Computed values

Task: estimate the rev-vdW-DF2 result for SiF4/PtSi(011), Si-terminated, axes b < a < c.
Answer: ΔE_ZPE,ads 0.02 eV, net QTAIM charge on the adsorbate -0.06 e, change in work function due to adsorption of one adsorbate per 1.58 nm² -0.01 eV and wavenumber of the stiffest harmonic adsorbate mode 981 1/cm

Q: What does LDA on r²SCAN+rVV10 geometries give for a substrate-free Hf0.5Zr0.5O2 film with a thickness of 8 cation layers, cut parallel to the (001) plane of the polar Pca21 crystal ((1×2) slab polarized along c, alternating planes of hafnium and zirconium, 1 O²⁻ per 53 Å² cell taken from the negative face and placed on the positive face) (remark: not checked against measurements)?
A: The γ_surf (mean of both faces) is 2.14 J/m^2, the total energy relative to the bulk m-phase (P21/c) is 484.7 meV per cation, the polymorph energy of the bulk from which the slab was cut, measured from the monoclinic (P21/c) bulk is 43.9 meV per cation and the E_vac(P+ face) − E_vac(P− face) is -0.43 eV.

Task: estimate the harmonic transition-state theory on r²SCAN+rVV10//rev-vdW-DF2 result for the surface reaction AlH2I* → AlHI* + H* on the Al-terminated γ-TiAl(110) surface (remark: the same calculation in rev-vdW-DF2 missed its lab check on barriers; a bond is so stretched that an adsorbate may be little more than its pieces; the slab's lower magnetic state isn't used).
Answer: log10(kf/s⁻¹) at 200 °C 11.6, log10(kf/s⁻¹) at 300 °C 11.8 and log10(kf/s⁻¹) at 400 °C 12.0

Task: estimate the dielectric-dependent r²SCAN hybrid on r²SCAN geometries result for the 90° Lomer dislocation in cadmium(II) telluride (space group F-43m, #216) (Burgers vector b = 1/2⟨110⟩, ξ = ⟨110⟩, glide on (001), lowest-energy core configuration among those tried, dipole supercell, d_core–core = 23 Å) (remark: the same calculation in HSE06 missed its lab check; the cell has little or no gap, so it may not be converged; the crystal between the cell's cores is strongly sheared).
Answer: energy of the highest occupied state above the bulk valence band maximum, taken over both cores, for a bulk band gap of 1.82 eV 0.91 eV and E_LUMO − E_VBM(bulk), lowest over both cores (bulk Eg = 1.82 eV) 1.54 eV

Task: estimate the PBEsol ΔSCF on r²SCAN+rVV10 geometries result for a C atom (in C4H11O2Si; bonded to 3 H and C) of the adsorbed product of the step O-Si(nPr)(OMe)2* + H2O → O-Si(nPr)(OH)(OMe)* + MeOH (earlier: Si(nPr)(OMe)3 binds at O-H and loses OMe as MeOH) on hydroxylated α-cristobalite SiO2(101) (single silanols, 4.9 OH/nm²) (θ = 0.61 nm⁻²) (remark: not checked against measurements; the product may have lower forms).
Answer: core-level C 1s binding-energy shift (relative to C bonded to 3 H and C in gaseous Si(nPr)(OMe)3) -0.41 eV

Q: What does ωB97M-V//ωB97X-D3(BJ) give for the gas-phase dissociation CH2BrI⁻ (in loosely held pieces) → CHBrI + H⁻ (remark: not checked against measurements)?
A: The dissociation energy at 0 K is 4.48 eV.

Task: estimate the ωB97X-D3(BJ) result for gaseous GeO2 (name: germanium dioxide).
Answer: harmonic normal-mode frequency no. 1 of 4 counted from the lowest 224 1/cm, harmonic normal-mode frequency no. 2 of 4 counted from the lowest 227 1/cm, harmonic normal-mode frequency no. 3 of 4 counted from the lowest 937 1/cm and harmonic normal-mode frequency no. 4 of 4 counted from the lowest 1114 1/cm

Q: What does harmonic transition-state theory on rev-vdW-DF2 give for MoOCl4* → MoCl4* + O* on Si-terminated tetragonal MoSi2(112) with 12.1 O/nm² preadsorbed (supercell area of 1.24 nm²) (remark: this method missed its lab check on clean surfaces' barriers; the layer has a lower arrangement that the search missed; the barrier may be too high, as the path starts above the reactants' lowest state; the surface itself rearranges; may include a further rebuilding of the surface; may be too fast, as any rise to the separated fragments isn't counted)?
A: The log10 of the reactive sticking probability at 300 °C, assuming no blocking by the layer is -9.9.

Task: estimate the PBEsol ΔSCF on r²SCAN+rVV10 geometries result for a surface N atom (bonded to 2 H and Al, and to Al of the adsorbate; donating 2 H bonds to N; level with the adsorbate-free surface's top heavy atom) beside the adsorbed product of the step N-H* + AlMe2(OiPr) → N-AlMe(OiPr)* + CH4 on NH2/H-terminated AlN(10-10) (one NH2 on each top-layer Al, one H on each top-layer N) (θ = 1.08 nm⁻²) (remark: its lab check passed, but had no case like this; the product may have lower forms).
Answer: BE(N 1s) relative to E_vac of the surface prior to adsorption (single-line experimental calibration) 402.59 eV and ΔBE(N 1s) vs. the substrate peak 1.65 eV

Q: What does LAK on r²SCAN geometries give for an O atom (neighbours Ga at 1.85 Å (which has 4 O), Ga at 1.95 Å (5 O), In at 2.11 Å (5 O); 2.94 Å from the defect) at an O vacancy (charge +1; the missing O was bonded to 1 In and 2 Ga; nearest metals Ga at 1.8 Å, Ga at 2.0 Å, In at 2.1 Å, Ga at 3.6 Å and Ga at 3.6 Å) in In-Ga-O in the amorphous phase (In:Ga at. ratio 1:5) (remark: a learned potential made the glass; this form is never the stable one in HSE06)?
A: The s contribution to the local spin moment in the PAW sphere is 0.007 electrons and the on-site p spin magnetisation within the PAW radius is 0.044 electrons.

Q: What does HSE06 on r²SCAN geometries give for a Zn atom (bonded to 3 O; 2.62 Å from the defect) at interstitial H (charge -1; as a hydroxyl; nearest metals Zn at 2.6 Å, In at 2.6 Å, In at 2.7 Å, Ga at 2.8 Å and Ga at 3.1 Å) in In-Ga-Zn oxide (amorphous, 4:2:3 metal atomic ratio) (remark: such values missed their lab check; a learned potential made the glass; it may ionize in a larger cell; metals trap two of the electrons, and in HSE06 such forms are almost never as stable as charge +1)?
A: The C_Q (e²qQ/h) of ⁶⁷Zn is 24.2 MHz.

Task: estimate the optB88-vdW//rev-vdW-DF2 result for CHCC* dissociation into CH* and C2* on Mo(110) (remark: not checked against measurements).
Answer: ΔEr (each adsorbed species calculated separately) -0.89 eV